- Heusler MnCo2Si (Fm-3m): r2SCAN electronic density of states near the Fermi level (within about 0.2 eV) 0.287 states/eV per atom, mean carrier speed at the Fermi energy 5.605 10⁵ m/s, spin polarization P close to the Fermi level 98.60 %, largest local spin magnetic moment μ_spin 3.095 μ_B [experiment: ordered moment = 3.57 μB (Heusler, for Mn)]
- CoPt2Ni2Si4 (P3m1), +1% uniaxial strain along [0001]: r2SCAN electronic density of states near the Fermi level (within about 0.2 eV) 0.456 states/eV per atom
- ZrTa2WN4 (Cmmm), at 3 GPa: r2SCAN electronic density of states near the Fermi level (within about 0.2 eV) 0.396 states/eV per atom
- Ti2PSn (P63/mmc): PBEsol electronic density of states near the Fermi level (within about 0.2 eV) 0.788 states/eV per atom
- TaCu (P63/mmc): PBE (remark: doubtful) electronic density of states near the Fermi level (within about 0.2 eV) 0.443 states/eV per atom, mean carrier speed at the Fermi energy 3.426 10⁵ m/s
- PtIrNiAl (R3m): LDA electronic density of states near the Fermi level (within about 0.2 eV) 0.985 states/eV per atom
- RuCoPtNi (Pmmm): WC (remark: not the ground state) electronic density of states near the Fermi level (within about 0.2 eV) 1.601 states/eV per atom, spin polarization P close to the Fermi level -10.22 %, largest local spin magnetic moment μ_spin 1.334 μ_B
- Zr2Nb3C2N3 (I4mm), -1.5% biaxial strain in the (100) plane: RPBE electronic density of states near the Fermi level (within about 0.2 eV) 0.384 states/eV per atom